First-principles data

scalar-relativistic r2SCAN run on isolated system of one neutral beryllium atom and one neutral krypton atom, best candidate found for the electronic ground state finished: energy of the HOMO with the atoms 1.4 Å apart = -3.54 eV, energy of the HOMO with the atoms 1.5 Å apart = -3.54 eV, energy of the HOMO with the atoms 1.6 Å apart = -3.57 eV, energy of the HOMO with the atoms 1.8 Å apart = -3.71 eV, energy of the HOMO with the atoms 2 Å apart = -3.98 eV, energy of the HOMO with the atoms 2.2 Å apart = -4.31 eV
r2SCAN meta-GGA run on amorphous In-Ga-Zn-O (In:Ga:Zn = 1:4:1), Zn atom (bonded to 5 O; 3.78 Å from the defect) at an O vacancy (charge +2; the missing O was bonded to 2 In and 1 Ga; nearest metals Ga at 2.2 Å, In at 2.5 Å, In at 2.6 Å, Ga at 3.1 Å and In at 3.4 Å) (remark: such values missed their lab check; a learned potential made the glass) finished: ⁶⁷Zn C_Q = 14.5 MHz, asymmetry parameter η of the electric field gradient tensor = 0.61
CCSD(T)//ωB97X-D3(BJ) run on the gas-phase dissociative ionization e⁻ + HOCO → CO⁺ + OH + 2 e⁻, parent molecule: hydroxyformyl radical (remark: not checked against measurements) finished: thermodynamic threshold energy at 0 K = 14.95 eV
rev-vdW-DF2 run on Me-amd* + NH3* → HMe-amd* + NH2* on the Rh(111) surface, HMe-amd: N,N'-dimethylacetamidine, Me-amd: N,N'-dimethylacetamidinate finished: breaking N-H bond distance at the TS = 1.42 angstrom, dTS(N-H), forming bond = 1.21 angstrom, imaginary frequency of the transition state (magnitude, rigid slab) = 894 1/cm, net adsorbate charge at the transition state from Bader analysis = -0.44 e, ZPE correction to the forward barrier = -0.14 eV
r2SCAN meta-GGA run on trigonal La2O3 [P-3m1], A-type structure, in tension along [0001], other stresses relaxed finished: volume change at 15% tensile strain = 8.2 %, volume change at 16.2% tensile strain = 9.0 %, volume change at 17.5% tensile strain = 9.9 %
r2SCAN+rVV10 run on Br adsorbed on clean Mo(110), coverage 14.3 nm⁻², simulation cell with a 0.84 nm² cross-section parallel to the surface (remark: a rebuilt layer, which a real surface needn't reach) finished: initial mean Bader charge on lifted surface Mo with 6 bonds to added Br = -0.07 e, post-modification mean Bader charge, lifted surface Mo bonded to 6 added Br = 1.49 e
optB88-vdW//rev-vdW-DF2 run on dissociation of adsorbed SiF into adsorbed F and Si on Ru(0001) (remark: not checked against measurements) finished: ΔEr (each adsorbed species calculated separately) = 1.24 eV
transition-state theory on ωB97M(2)//PBE0-D3(BJ) run on gas-phase reaction Mo(iPr-amd)3 + NH3 → Mo(NH2)(iPr-amd)2 + HiPr-amd, iPr-amd: N,N'-diisopropylacetamidinato (remark: not checked against measurements; the saddle lies below the separated products; a ground state's spin is unsure; the barrier from the reactants' complex may be much higher) finished: log10 of the pseudo-first-order rate constant in s⁻¹ at 100 Pa of co-reactant and 200 °C = -2.9, log10 of the pseudo-first-order rate constant in s⁻¹ at 100 Pa of co-reactant and 300 °C = -0.9, log10 of the pseudo-first-order rate constant in s⁻¹ at 100 Pa of co-reactant and 400 °C = -0.5
ωB97M-V//ωB97X-D3(BJ) run on gas-phase dissociation InMe(OH)⁻ → In(OH)⁻ + CH3 (remark: not checked against measurements) finished: reaction energy for dissociation at 0 K = 2.27 eV
PBEsol on HSE06 geometries run on quartz (SiO2) [P3_221], As-on-Si substitution adjacent to an As-on-Si substitution (AsSi–AsSi), charge +1, spin 1/2, about C1 symmetry, nucleus: Si with 4 O at 1.61 to 1.64 Å, 3.19 Å from the atom with the most spin (remark: this charge is never the stable one; the isotropic part lacks core polarization) finished: ²⁹Si isotropic hyperfine coupling constant = -33.6 MHz, axial component b of the ²⁹Si hyperfine tensor (A∥ = a + 2b) = -2.21 MHz
r2SCAN on HSE06 geometries run on cubic In2O3, N-on-O substitution adjacent to a F-on-O substitution (NO–FO), charge +1, spin 1/2, about C1 symmetry, nucleus: N with 4 In at 2.11 to 2.54 Å, part of the defect and with the most spin finished: ¹⁴N nuclear quadrupole coupling constant = 5.13 MHz, site spin magnetisation (Voronoi-cell integration) = 0.837 electrons
rev-vdW-DF2//r2SCAN+rVV10 run on clean Cu(111), reaction MoCl5 → MoCl4* + Cl* at a full inhibitor layer of butanethiol (bound by BuSH → C4H9S* + ½ H2; 6.1 per nm²), less one molecule per cell,, cell footprint 1.48 nm² (remark: not checked against measurements; includes a rearrangement of the surface; the inhibitors move aside, over an unknown barrier) finished: E(adsorbed products) − E(separated reactants) = -1.39 eV
LAK on r2SCAN geometries run on amorphous Ga-Zn oxide (Ga:Zn = 2:1), O atom (neighbours Ga at 1.87 Å (which has 3 O), Ga at 1.87 Å (4 O), Ga at 1.93 Å (4 O); 3.18 Å from the defect) at an O vacancy (charge +1; the missing O was bonded to 2 Ga and 1 Zn; nearest metals Zn at 1.9 Å, Ga at 1.9 Å, Ga at 2.5 Å, Ga at 3.1 Å and Ga at 3.2 Å) (remark: a learned potential made the glass; this form is never the stable one in HSE06) finished: s contribution to the local spin moment in the PAW sphere = 0.008 electrons, α minus β p-electron population in the atom's PAW sphere = 0.052 electrons
CCSD(T)//ωB97X-D3(BJ) run on gas-phase dissociative electron attachment e⁻ + AsMe2(SMe) → AsMe2 + SMe⁻ (remark: not checked against measurements) finished: thermodynamic threshold energy at 0 K = 0.81 eV
HSE06 on r2SCAN geometries run on amorphous In-Ga-Zn oxide (In:Ga:Zn = 4:2:3), Ga atom (bonded to 4 O; to 5 O without the defect; 2.91 Å from the defect) at interstitial H (charge -1; as a hydroxyl; nearest metals In at 2.4 Å, In at 2.5 Å, Ga at 2.9 Å, Ga at 2.9 Å and In at 3.1 Å) (remark: such values missed their lab check; a learned potential made the glass; it may ionize in a larger cell; metals trap two of the electrons, and in HSE06 such forms are almost never as stable as charge +1; includes a lasting rearrangement of the glass; the sign means little, as η is near 1) finished: gallium-71 quadrupolar coupling C_Q = 17.0 MHz
rev-vdW-DF2//r2SCAN+rVV10 run on aminated monoclinic HfO2(001), with 3.8 bridging NH2 and 3.8 bridging OH per nm², (dimethylamino)trimethylsilane adsorbed, 1.06 nm² cell (remark: not checked against measurements; the slab has a lower form) finished: molecular adsorption energy (negative if bound) = -0.60 eV
LAK ΔSCF on r2SCAN geometries run on amorphous HfO2 film with TaN(001) top and bottom electrodes, O atom (bonded to 1 Ta at 2.03 Å and 2 Hf at 2.07 to 2.11 Å; 1.9 Å into the amorphous HfO2 from the electrode's outer plane) in a stack (remark: atoms' shifts narrowly missed their lab check; one small model of the interface; the oxide's binding energies are probably too high) finished: XPS binding energy of O 1s with respect to the Fermi level, calibrated to a single experimental line = 531.09 eV
DFT (PBEsol) run on Ge(100)-(2×1), with one H on each dimer atom, band of the antisymmetric Hf-N stretch of N bonded to two C and Hf (mixed with the rock of CH3 bonded to N; one mode per cell) at the reacting site after the step Ge-H* + Hf(NEtMe)4 → Ge-Hf(NEtMe)3* + HNEtMe, 1.3 nm² cell (remark: not checked against measurements; the product may have lower forms) finished: out-of-plane IR intensity per cell = 0.2 km/mol
HSE06 (relaxed in HSE06) run on single F-for-O substitution in an amorphous oxide with cation composition In:Ga:Zn = 1:3:2, relative to half a molecule each of F2 and O2, electron chemical potential at the CBM, O site originally bonded to Ga at 1.85, 1.87 and 1.89 Å (remark: a learned potential made the glass; not checked against measurements; one site in one model; the ion has left its site, so it's more like an interstitial near a neutral vacancy) finished: charged-state formation energy (q = -1) = 1.07 eV
CCSD(T) with measured sublimation enthalpies and rev-vdW-DF2's formation energy of the solid run on reaction Ti(CH3)2Cp2(g) + 2/3 Si3H8(g) → TiSi2(s) + 12/5 CpH(g) + 52/15 H2(g) finished: reaction enthalpy at 298 K = 0.51 eV
harmonic transition-state theory on optB88-vdW//rev-vdW-DF2 run on NH3* + F* -> NH2* + HF* on Al/Rh-terminated RhAl (110) (remark: the same calculation in rev-vdW-DF2 missed its lab check on barriers) finished: 300 °C reverse rate constant per site at unit coverages, log10(k/s⁻¹) = 10.6
ωB97M-V//ωB97X-D3(BJ) run on gas-phase dissociation Sn(OH)(Me-amd)⁺ → Sn(Me-amd) + OH⁺, Me-amd: N,N'-dimethylacetamidinato (remark: not checked against measurements) finished: reaction energy for dissociation at 0 K = 9.49 eV
ωB97X-D3(BJ) run on gaseous Rh(EtCp)(CO) finished: electric dipole magnitude = 2.00 D
r2SCAN meta-GGA run on Nb [Im-3m], S on Nb's site at the top of the slip by 1/2[1-11] on (110) finished: sulfur Bader net charge at the nearest site to the fault plane = -1.38 e, nearest-neighbour distance of S at the site closest to the fault plane = 2.572 angstrom, Bader charge of S far from the fault = -1.29 e, nearest-neighbor distance of S far from the fault = 2.542 angstrom, defect relaxation volume away from the fault, in the bulk-like region = -4.7 Å3